Simulation summary

At the r²SCAN on HSE06 geometries level, Zn_Al–Zn_Al in AlN (charge state -1, total spin 1/2, point group approx. Cs) shows a spin population summed over all Al atoms of 0.00 electrons, a spin population summed over all N atoms of 0.90 electrons and a spin population summed over all Zn atoms of 0.09 electrons. According to r²SCAN on HSE06 geometries, Hf_Al–Ca_Al in sapphire (Al₂O₃) (+1 charge state, S = 1/2, symmetry close to C1) has a spin population summed over all Al atoms of -0.01 electrons, a spin population summed over all Ca atoms of 0.02 electrons, a spin population summed over all Hf atoms of 0.00 electrons and a spin population summed over all O atoms of 1.00 electrons.